{"compound": "MgCdZnTe3", "space_group": "R3m", "method": "DFT (PBEsol)", "atomic volume [Å³ per atom]": 31.8}
{"compound": "CuPdAu7", "space_group": "P312", "method": "r2SCAN meta-GGA", "atomic volume [Å³ per atom]": 16.6}
{"compound": "LiAgGa2Te4", "space_group": "I-42m", "method": "PET-OMAD-S+D3(BJ) (machine-learned potential)", "atomic volume [Å³ per atom]": 28.1}
{"compound": "Na3Sr3AsSb2", "space_group": "P-62m", "system": "at 4.5 GPa", "method": "r2SCAN+SOC", "atomic volume [Å³ per atom]": 27.3}